r²SCAN ΔSCF on r²SCAN+rVV10 geometries predicts that a Hf atom (bonded to 3 N and 5 C, and to O of the surface) of intact adsorbed HfCp(NMe2)3 on bare Cu2O(111) (coverage 0.81 per nm²) (remark: not checked against measurements; another termination may be more stable; the surface is metastable, as it has a lower form; partly dissociated, with a bond stretched by over 18%; less sure for a transition metal in a compound) has an initial-state part of the Hf 4f7/2 shift (relative to Hf bonded to 3 N and 5 C in gaseous HfCp(NMe2)3) of 2.27 eV.